Simulation summary

crystal & symmetry & system & method & electron work function [eV] & measured \\
\hline
ε-TaN(10-10) & P-62m & 15.0 Å film & GGA-PBEsol & 3.92 & TaN (phase not stated): work function 4.3 eV (film, approximate, gate metal) \\
PdTe₂ & - & (10-10)-cut slab, about 11 Å thick, with S for the outermost Te & r²SCAN & 5.40 & - \\
L12 Zr₃Al(111) & - & 7.6 Å film & GGA-PBE & 4.01 & - \\
Co₂Ag₂Al₃(010) & Cm & 7.1 Å film & GGA-PBE & 4.21 & - \\